Computed values

DFT-PBEsol gives MgZnGa (C2/m) a Debye characteristic temperature from elastic data of 244.9 K.

DFT-PBEsol predicts that MgAgZn2 (#119) has a Debye characteristic temperature from elastic data of 226.1 K.

PET-OMAD-S (machine-learned potential) gives Na2LaSbTe3S (#6) a Debye characteristic temperature from elastic data of 174.0 K.

PET-MAD-S 1.6 (machine-learned potential) gives RbTlIn2Cl4 (#10) a Debye characteristic temperature from elastic data of 124.7 K.

SevenNet-l3i5 (machine-learned potential) predicts that RbMn5S8 (C2/m) has a Debye characteristic temperature from elastic data of 277.0 K.

SevenNet-0 (machine-learned potential) gives ordered Fe2CuAl1.5Ga1.5 (#139) (remark: doubtful: it relaxed to a cell whose proportions differ from the given one's by over 8%) a Debye characteristic temperature from elastic data of 317.1 K.

DFT-PBEsol gives CaLa2Ir (#166) a Debye characteristic temperature from elastic data of 137.5 K.

PET-MAD-S 1.6 (machine-learned potential) gives Ba2N2Cl (#15) a Debye characteristic temperature from elastic data of 250.7 K.

DFT-r2SCAN gives Al3BAs4 (#8) a Debye characteristic temperature from elastic data of 443.8 K.

DFT-PBEsol predicts that SnPtS2Te2 (Imm2) has a Debye characteristic temperature from elastic data of 188.1 K.

DFT-PBEsol gives RbNaCdTe2 (#66) a Debye characteristic temperature from elastic data of 122.2 K.

DFT-PBEsol gives MoNi2 (I4/mmm) a Debye characteristic temperature from elastic data of 480.0 K.

DFT-PBEsol predicts that AlHfNbO6 (#102) has a Debye characteristic temperature from elastic data of 612.1 K.

DFT-HSE06 gives YTaN2O (#26) a Debye characteristic temperature from elastic data of 430.7 K.

DFT-PBEsol gives CaZn2Al2 (#139) (remark: doubtful: it relaxed to a cell whose proportions differ from the given one's by over 8%) a Debye characteristic temperature from elastic data of 401.9 K.

DFT-PBEsol predicts that Sc3As2S (Immm) has a Debye characteristic temperature from elastic data of 462.5 K.

DFT-PBEsol predicts that V5Ge (#65) has a Debye characteristic temperature from elastic data of 448.8 K.

DFT-PBEsol gives RuWO5 (#51) a Debye characteristic temperature from elastic data of 508.4 K.

GFN1-xTB (tight binding) gives Sn (Cmcm) a Debye characteristic temperature from elastic data of 159.5 K. In the lab, Sn (white, I41/amd) shows a Debye temperature of 189 K.

MACE-MPA-0 (machine-learned potential) predicts that ordered PuSe0.5S0.5 (#123) has a Debye characteristic temperature from elastic data of 234.9 K.

DFT-PBEsol predicts that ScZnIn2 (#63) has a Debye characteristic temperature from elastic data of 267.7 K.

PET-MAD-S 1.6 (machine-learned potential) predicts that RuPd3Si4 (#6) has a Debye characteristic temperature from elastic data of 419.6 K.

DFT-PBEsol gives HfZrN (#156) a Debye characteristic temperature from elastic data of 335.9 K.

DFT-PBEsol predicts that CaAuGa (#12) has a Debye characteristic temperature from elastic data of 221.9 K.